First-principles data

1. LaHf2N3 (space group P-3m1): r²SCAN Re ε_r at 633 nm wavelength -6.9, imaginary part of the dielectric constant at a wavelength of 633 nm 3.9
2. PdBi (space group P63/mmc, hexagonal): r²SCAN Re ε_r at 633 nm wavelength -15, imaginary part of the dielectric constant at a wavelength of 633 nm 15
3. CaAg5Sn2 (space group Immm, orthorhombic): r²SCAN Re ε_r at 633 nm wavelength -8.1, imaginary part of the dielectric constant at a wavelength of 633 nm 14
4. BaScPd (space group P4/nmm, tetragonal): r²SCAN Re ε_r at 633 nm wavelength -6.5, imaginary part of the dielectric constant at a wavelength of 633 nm 11
5. AgBi2GeTe4 (space group P2/m, monoclinic): r²SCAN+rVV10 Re ε_r at 633 nm wavelength -14, imaginary part of the dielectric constant at a wavelength of 633 nm 46
6. Zr2GaC MAX phase: r²SCAN Re ε_r at 633 nm wavelength 1.8, imaginary part of the dielectric constant at a wavelength of 633 nm 17
7. SrPt3Al5 (space group Cmcm, orthorhombic): r²SCAN Re ε_r at 633 nm wavelength -11, imaginary part of the dielectric constant at a wavelength of 633 nm 12
8. La4Pd5Au2 (space group P2/m, monoclinic): r²SCAN Re ε_r at 633 nm wavelength 3.0, imaginary part of the dielectric constant at a wavelength of 633 nm 12
9. CaNiIn6 (space group P4/mmm, tetragonal): r²SCAN Re ε_r at 633 nm wavelength -2.1, imaginary part of the dielectric constant at a wavelength of 633 nm 34
10. CrRh5Pd2 (space group I4/mmm, tetragonal): r²SCAN Re ε_r at 633 nm wavelength -26, imaginary part of the dielectric constant at a wavelength of 633 nm 35
11. Sr2Au4Ga3Si (space group P-4m2): r²SCAN Re ε_r at 633 nm wavelength -11, imaginary part of the dielectric constant at a wavelength of 633 nm 18
12. Cu3Au4Ga (space group Pmma, orthorhombic): r²SCAN Re ε_r at 633 nm wavelength -11, imaginary part of the dielectric constant at a wavelength of 633 nm 6.5
13. ZrS (zirconium monosulfide) (space group P63/mmc, hexagonal): r²SCAN Re ε_r at 633 nm wavelength -2.6, imaginary part of the dielectric constant at a wavelength of 633 nm 18
14. Sc6TcTl2 (space group P-62m): r²SCAN Re ε_r at 633 nm wavelength -0.91, imaginary part of the dielectric constant at a wavelength of 633 nm 12
15. LaPt4CuGa2 (space group R-3m): r²SCAN Re ε_r at 633 nm wavelength -9.7, imaginary part of the dielectric constant at a wavelength of 633 nm 19
16. BaCuSb2 (space group Cmcm): r²SCAN+rVV10 Re ε_r at 633 nm wavelength 3.0, imaginary part of the dielectric constant at a wavelength of 633 nm 11